According to PBEsol, SrV2PdS8 [P-3] has a shear modulus (Hill average) of 19.69 GPa, a Young's modulus (Hill average) of 51.20 GPa, an elastic constant C11 of 65.24 GPa, an elastic constant C12 of 30.05 GPa and an elastic constant C13 of 32.04 GPa.